DFT results

## TaNb3Bi4 (Pmm2), uniaxial strain ε = -2% along [001]
PBE results
cell volume per atom: 23.1 Å3/atom

## RhCuAl4 (I422)
PBE results
cell volume per atom: 15.3 Å3/atom